DFT results

| formula | symmetry | theory | spin moment of Ag [μB] |
|---|---|---|---|
| AgCs$_2$F$_4$ | Cmce | revPBE | 0.51 |